- triclinic V2Cd2O7 in No. 2: HSE06 theoretical min. direct gap 4.16 eV, bandgap calculated with spin–orbit coupling (SOC) 4.16 eV
- orthorhombic Sr2BN2F in No. 62: HSE06 theoretical min. direct gap 3.77 eV, bandgap calculated with spin–orbit coupling (SOC) 3.77 eV, density ρ 3.93 g/cm^3, energy above the lowest-energy combination of other phases -18 meV/atom [measured: Sr2BN2F (orthorhombic): density 3.933 g/cm³ (X-ray density)]
- tetragonal HgP2 in No. 96: HSE06 theoretical min. direct gap 1.91 eV, bandgap calculated with spin–orbit coupling (SOC) 1.80 eV
- rhombohedral WSc6O12 in No. 148: HSE06 theoretical min. direct gap 4.93 eV, bandgap calculated with spin–orbit coupling (SOC) 4.72 eV, density ρ 5.00 g/cm^3, energy above the lowest-energy combination of other phases 5 meV/atom
- monoclinic ordered AgInSe1.5S0.5 in No. 5: HSE06 theoretical min. direct gap 1.07 eV, bandgap calculated with spin–orbit coupling (SOC) 1.03 eV
- trigonal GeAs4Te7 in No. 164: HSE06 theoretical min. direct gap 0.50 eV, bandgap calculated with spin–orbit coupling (SOC) 0.10 eV
- tetragonal ordered CdGe0.5Si0.5As2 in No. 82: HSE06 theoretical min. direct gap 1.01 eV
- orthorhombic KGe3As3 in No. 62: HSE06 theoretical min. direct gap 1.30 eV
- zinc blende BeS in No. 216, no spin: r²SCANh theoretical min. direct gap 6.88 eV, density ρ 2.37 g/cm^3 [measured: BeS (cubic, F-43m): density 2.36 g/cm³ (298 K)]
- chalcopyrite InLiSe2: HSE06+D3 theoretical min. direct gap 2.72 eV, bandgap calculated with spin–orbit coupling (SOC) 2.59 eV, density ρ 4.70 g/cm^3, energy above the lowest-energy combination of other phases -46 meV/atom [measured: InLiSe2 (Pna21): band gap 2.86 eV; InLiSe2 (orthorhombic, Pna21): band gap 2.86 eV (direct), density 4.47 g/cm³]
- monoclinic LaAsOS2 in No. 14: HSE06 theoretical min. direct gap 2.51 eV, bandgap calculated with spin–orbit coupling (SOC) 2.40 eV
- monoclinic BiSmCaSrO6 in No. 7: HSE06 (remark: 4f levels left out) theoretical min. direct gap 4.13 eV